{"compound": "SnTaZr₂Se₈", "space_group": "Pm", "method": "rVV10", "lowest optical phonon at the zone centre (negative if imaginary) [cm⁻¹]": -80.65}
{"compound": "D019 Ir₃W", "system": "lead incorporated on the tungsten sublattice (Pb_W), 1/6 substitution", "method": "vdW-DF-cx", "density of states within about 0.4 eV of the Fermi level [states/eV per atom]": 0.502}
{"compound": "Mg₂SSe", "space_group": "Pmmn", "system": "(010)-oriented surface, film thickness 21.3 Å", "method": "SCAN", "electron affinity [eV]": 2.69}
{"compound": "akimotoite (magnesium metasilicate)", "space_group": "R3̄", "system": "titanium incorporated on the silicon sublattice (Ti_Si), 1/14 substitution", "method": "DFT-r2SCAN", "substitution energy [eV]": -0.84}